DFT results

Formula & System & Functional & Remark & Result \\
\hline
a-SiO$_{2}$ surface, OH coverage 4.1 nm⁻² & reaction O-H* + O-Ru(C5H5)* → (O)2Ru* + CpH (later ligand exchange; following O-H* + RuCp2 → O-Ru(C5H5)* + CpH; the grafted Ru is bonded to one O and one OH of the surface), periodic surface cell, 1.45 nm² & rev-vdW-DF2//r2SCAN+rVV10 & r2SCAN+rVV10 missed its lab check on barriers; a spin crossing wasn't calculated; may be largely strain; one patch of a glass that a learned potential made & energy barrier 0.96 eV; reverse barrier from the adsorbed products 0.25 eV; overall reaction barrier, maximum energy rise from any state to a subsequent state, including product desorption 4.05 eV \\
a-YAl & rapidly cooled from the liquid state & r2SCAN on PBEsol geometries & even the perfect host changes shape in PBEsol, so it may not keep this structure; a learned potential made the glass & approx. PDOS_Y(E$_{F}$)/ΣPDOS(E$_{F}$) 90 %; approx. PDOS_Al(E$_{F}$)/ΣPDOS(E$_{F}$) 10 % \\
formation of RuH(dmbd)(CH$_{3}$)(CO)$_{2}$ by gas-phase oxidative addition of CH$_{4}$ to Ru(dmbd)(CO)$_{2}$ & dmbd: 2,3-dimethylbutadiene & transition-state theory with Eckart tunneling on PW6B95-D3(BJ)//ωB97X-D3(BJ) & the same calculation in ωB97M-V missed its lab check on rates; may be far slower at low pressure & log10 of the high-pressure-limit rate constant (cm³ molecule⁻¹ s⁻¹) at 100 °C -23.8; log10 of the high-pressure-limit rate constant (cm³ molecule⁻¹ s⁻¹) at 200 °C -21.6; log10 of the high-pressure-limit rate constant (cm³ molecule⁻¹ s⁻¹) at 300 °C -20.1; log10 of the high-pressure-limit rate constant (cm³ molecule⁻¹ s⁻¹) at 400 °C -19.1 \\
(110) surface of molybdenum carrying 8.0 O per nm² on the terrace & etch step *MoO + *O → MoO2(g) (the Mo is an adatom, and takes O from the terrace), 1.12 nm^2 surface supercell & rev-vdW-DF2//r2SCAN+rVV10 & not checked against measurements; the initial surface has a lower form; the open-shell product is less sure & reaction energy to the separated products 4.70 eV \\